Computed values

Task: estimate the ωB97M-V/C-PCM//B3LYP-D4 result for the aqueous cleavage of the Si-O bond of SiF3-OZr(OH)3 (a cluster model of a silicate of Zr) by HF (3 further explicit waters, etchant at 1 mol/L, associative path) (remark: this method missed its lab check; includes the metal's uptake of water; the metal may hold too few waters; forms with a further bridge, which can be much lower, were left out).
Answer: Int3 adduct free energy vs. free reactants (25 °C) -69.9 kJ/mol, ΔG of adduct intermediate IM4 with respect to the separate reactants at 25 °C -61.0 kJ/mol, G(TS5, Si–O cleavage) − G(separated reactants) at 25 °C -42.6 kJ/mol and Gibbs free energy of the product complex relative to the separated reactants at 25 °C -58.6 kJ/mol

Q: What does LAK on r2SCAN geometries give for an O atom (bonded to 2 Ga and 1 Zn; 3.34 Å from the defect) at interstitial H (charge -1; as a hydroxyl; nearest metals Ga at 2.4 Å, Ga at 2.6 Å, Zn at 2.6 Å, Ga at 2.7 Å and Zn at 2.9 Å) in a-Ga-Zn-O (cation ratio Ga:Zn = 5:1) (remark: such values missed their lab check; a learned potential made the glass; metals trap two of the electrons; includes a lasting rearrangement of the glass)?
A: The ¹⁷O quadrupole coupling constant (C_Q) is 5.23 MHz.